At the HSE06 level, Zn-Zr co-doped wurtzite GaN with 8.33% Zn and 8.33% Zr on the cation sites (cell and ions relaxed to zero stress, one Ga$_{40}$Zn$_4$Zr$_4$N$_{48}$ SQS cell, single ferroelectric domain) (remark: the same calculation in r2SCAN+rVV10 missed its lab check) shows a piezoelectric constant d33 of 5.0 pm/V, a piezoelectric constant d31 of -2.2 pm/V, a piezoelectric constant d15 of -3.2 pm/V and a piezoelectric constant d33,f of a clamped film (along c) of 3.57 pm/V. At the LDA level, Al,Ge-codoped polar orthorhombic (Pca2_1) Hf$_{0.5}$Zr$_{0.5}$O$_2$ with Al on 6.25% and Ge on 3.12% of the cation sites and compensating vacancies on 1.56% of the O sites (fully relaxed, one Zr$_{15}$Hf$_{14}$Al$_2$GeO$_{63}$ special quasirandom structure (SQS), single-domain, x_1 along the long axis and x_3 along P, with P referenced to fluorite) (remark: not checked against measurements; uncertain, as one strain is very soft) shows a piezoelectric constant d33 of -2.0 pm/V, a piezoelectric constant d31 of -1.8 pm/V, a piezoelectric constant d32 of -2.6 pm/V, a piezoelectric constant d15 of -2.9 pm/V and a piezoelectric constant d24 of 14.1 pm/V. According to HSE06, Ca-Ti co-doped wurtzite AlN with 25% Ca and 25% Ti on the cation sites (cell and ions relaxed to zero stress, one Al$_{24}$Ca$_{12}$Ti$_{12}$N$_{48}$ SQS cell, single ferroelectric domain) (remark: the same calculation in r2SCAN+rVV10 missed its lab check) has a piezoelectric constant d33 of 15.7 pm/V, a piezoelectric constant d31 of -6.0 pm/V, a piezoelectric constant d15 of -3.2 pm/V and a piezoelectric constant d33,f of a clamped film (along c) of 8.77 pm/V. At the LDA level, wurtzite AlN with In on 25% of the cation sites (stress-free, one quasi-random Al36In12N48 cell, single domain) (remark: the same calculation in r2SCAN+rVV10 missed its lab check) shows a piezoelectric constant d33 of 5.8 pm/V, a piezoelectric constant d31 of -2.7 pm/V, a piezoelectric constant d15 of -4.4 pm/V and a piezoelectric constant d33,f of a clamped film (along c) of 4.14 pm/V. According to r2SCAN, Hf$_{0.5}$Zr$_{0.5}$O$_2$ (polar orthorhombic, No. 29) doped with Ca and Nb on 6.25% and 12.5% of the cation sites respectively (fully relaxed, one Hf$_{13}$Zr$_{13}$Nb$_4$Ca$_2$O$_{64}$ special quasirandom structure (SQS), single-domain, x_1 along the long axis and x_3 along P, with P referenced to fluorite) (remark: not checked against measurements) has a piezoelectric constant d33 of -2.2 pm/V, a piezoelectric constant d31 of -5.8 pm/V, a piezoelectric constant d32 of -2.5 pm/V, a piezoelectric constant d15 of -3.3 pm/V, a piezoelectric constant d24 of 11.2 pm/V and a piezoelectric constant d33,f of a clamped film (along c) of -4.54 pm/V. According to r2SCAN, wurtzite GaN with In on 33.3% of the cation sites (stress-free, one quasi-random Ga32In16N48 cell, single domain) (remark: the same calculation in r2SCAN+rVV10 missed its lab check) has a piezoelectric constant d33 of 4.0 pm/V, a piezoelectric constant d31 of -2.0 pm/V, a piezoelectric constant d15 of -4.3 pm/V and a piezoelectric constant d33,f of a clamped film (along c) of 2.81 pm/V. According to r2SCAN, wurtzite Al0.75Sc0.25N with Ca on 4.17% of the cation sites and Zr on 4.17% of the cation sites (stress-free, one quasi-random Al32Sc12Zr2Ca2N48 cell, single domain) (remark: the same calculation in r2SCAN+rVV10 missed its lab check) has a piezoelectric constant d33 of 16.8 pm/V, a piezoelectric constant d31 of -6.4 pm/V, a piezoelectric constant d15 of -3.1 pm/V and a piezoelectric constant d33,f of a clamped film (along c) of 9.79 pm/V. According to r2SCAN, Hf$_{0.25}$Zr$_{0.75}$O$_2$:Ca (Pca2₁, 3.12% cation-site substitution, 1.56% of O sites vacant for charge balance) (fully relaxed, one Zr$_{24}$Hf$_7$CaO$_{63}$ special quasirandom structure (SQS), single-domain, x_1 along the long axis and x_3 along P, with P referenced to fluorite) (remark: not checked against measurements) has a piezoelectric constant d33 of -1.5 pm/V, a piezoelectric constant d31 of -2.9 pm/V, a piezoelectric constant d32 of -3.0 pm/V, a piezoelectric constant d15 of -3.3 pm/V, a piezoelectric constant d24 of 7.9 pm/V and a piezoelectric constant d33,f of a clamped film (along c) of -3.35 pm/V.